Compound, Space group, Case, Method, Remark, Result
indium aluminum sulfide (InAlS3), P61, (21-30) facet, r2SCAN meta-GGA, -, surface formation energy 0.5 J m⁻²
zirconium thallium boride (Zr3Tl2B4), R-3m, -, r2SCAN meta-GGA, -, volume per atom 16 Å3/atom
ruthenium oxide(1 1 0), P42/mnm, -, r2SCAN meta-GGA, -, r2SCAN E_ad(CH3) 0.06 eV; E_ads(H) − E_ads(CH3) (r²SCAN) -1.09 eV
barium hafnium titanium oxide (Ba3HfTi2O9), P-3m1, -, r2SCAN meta-GGA, -, volume per atom 13 Å3/atom
titanium nickel antimonide (Ti2Ni3Sb3), Imm2, "(1 0 0) facet, slab: large", r2SCAN meta-GGA, -, r²SCAN ΔE_ads(H) -0.58 eV; r²SCAN ΔE_ads(N) -0.87 eV; E_ads(H) − E_ads(N) (r2SCAN) 0.29 eV
cesium silver scandium chloride (Cs2AgScCl6), Fm-3m, -, r²SCAN+rVV10, -, heat of formation -2.2 eV/atom
Mn6C3Sb2, P42/m, face: (2 1 1), r2SCAN meta-GGA, -, contribution of {211} to the surface area of the equilibrium crystal shape (ECS) 0.0 %
Nb-Fe-Al compound Nb2FeAl3, Cmcm, -, r2SCAN meta-GGA, -, average energy of a set of vacancies 2.48 eV
niobium(IV) oxide(1 1 -1), P21/c, -, r2SCAN meta-GGA, -, surface formation energy 1.1 J m⁻²
trisilicon tetranitride, C2/m, -, DFT (PBEsol), -, net spin moment 0.0 μB/atom
wurtzite ZnS, P63mc, interstitial H, "the study of a defect (r²SCAN, against HSE06's band edges)", -, "defect formation energy E_f (E_F at midgap, most favorable chemical potentials) 2.12 eV"
Cs-Ti-Bi compound CsTi3Bi4, R-3m, -, r²SCAN+rVV10, -, net spin moment 0.0 μB/atom
lithium barium aluminum nitride (LiBaAl3N4), I41/a, -, G0W0 with the Bethe-Salpeter equation (from r²SCAN), -, lowest direct exciton energy (G0W0+BSE) 3.96 eV; computed exciton binding energy included in the optical gap 0.42 eV
gadolinium disilicate, C2/m, point defect He_i, r2SCAN meta-GGA, in a cell of 11 atoms, binding energy of a single interstitial He atom -0.56 eV; lattice volume expansion due to a single helium interstitial 2.4 Å3
Y2Ni4Ga3, Cmce, "(111) surface, no spin", r2SCAN meta-GGA, -, surface formation energy 1.4 J m⁻²
Mg9Zn2O11HF, P21/m, -, HSE06 hybrid DFT, -, computed E_g^dir 5.37 eV
aluminum chromium telluride (Al2CrTe4), P-3m1, -, r²SCAN+rVV10, -, computed band gap E_g 0.0 eV
barium zinc oxide (Ba3ZnO), I4/mcm, (1 0 0) facet, r2SCAN meta-GGA, "on (100), N next to Ba, H to O", r2SCAN dissociative adsorption energy of NH3 (adjacent fragments) -0.62 eV
TlGa5O6H6F12, P-1, -, "derived from HSE06, and from the study of self-trapping (r²SCAN, with the carrier's self-interaction removed), with any spin-orbit correction", -, "computed bandgap with any SOC correction, minus the depth of the hole polaron level 1.38 eV"
Ba5Li10Ge4SiO20, I-4, -, r2SCAN meta-GGA, -, heat of formation -2.5 eV/atom
tantalum tungsten molybdenum nitride (Ta3W12MoN24), P-31m, rich: N, DFT (PBEsol), -, surface energy of the easiest face's energetically favored termination at the upper limit of the N chemical potential 1.93 J m⁻²; work function Φ for the most stable facet and termination at the N-rich limit 7.60 eV
K2InCr2HfSe8, C2/m, "(001) surface, slab: large", r2SCAN meta-GGA, -, r²SCAN ΔE_ads(H) 0.04 eV; r2SCAN E_ad(OH) 0.72 eV; E_ads(H) − E_ads(OH) (r²SCAN) -0.68 eV
Be10Ge3Te16, P-43n, -, r²SCAN+rVV10, -, ρ 5.29 g/cm^3; formation energy ΔE_cp relative to the most competing phases 20 meV per atom; E_coh per atom 3.45 eV/atom
TlDy15O25(1 1 3), P1, -, r2SCAN meta-GGA, -, surface formation energy 1.0 J m⁻²
AuGe7V16O48, P1, -, r²SCAN+U, -, volume per atom 10 Å3/atom
magnesium zinc hafnium nitride (MgZnHf2N4), R3m, -, r2SCAN meta-GGA, -, G 100 GPa; Young's modulus (Y) 256 GPa
Ni-Au-Bi compound NiAuBi3, P21/m, "(0 0 1) facet, slab: large", r2SCAN meta-GGA, -, r²SCAN ΔE_ads(H) 0.46 eV; r2SCAN E_ad(CO) -0.06 eV; E_ads(H) − E_ads(CO) (r²SCAN) 0.52 eV
Y-Cd-Ga compound Y7CdGa16, Amm2, -, r2SCAN meta-GGA, -, ρ 6.13 g/cm^3; formation energy ΔE_cp relative to the most competing phases 45 meV per atom; E_coh per atom 3.77 eV/atom; DOS at E_F 0.31 per eV per atom
cadmium vanadium fluoride (CdV7F16), Immm, (1 1 0) facet, r²SCAN+U, -, surface formation energy 0.9 J m⁻²
Co5B2As, I4/mcm, -, r2SCAN meta-GGA, -, G 85 GPa; Young's modulus (Y) 225 GPa
SnTe2, P-3m1, -, r2SCAN meta-GGA, -, heat of formation -0.1 eV/atom
zinc scandium nitride (ZnSc11N12), Cmmm, slab: large, RPBE, +0.11 eV on another face, DFT (RPBE) adsorption energy for Cl* -0.18 eV